First-principles data

| compound | symmetry | case | theory | remark | result |
|---|---|---|---|---|---|
| beryllium interstitial in amorphous Ti$_{38}$B$_{25}$N$_{37}$ | - | relaxed from the largest voids, mean over sites | r²SCAN | a learned potential made the glass | magnetic moment of Be (at rest) 0 μB; distance from Be to its nearest atom (at rest) 1.66 Å |
| Al$_3$Ni$_2$ | #164 | $\mathrm{Be_{Ni}}$ | r²SCAN | - | magnetic moment of Be 0 μB; relaxation volume 0.2 Å³; shortest Be-Al distance 2.38 Å; shortest Be-Ni distance 2.59 Å |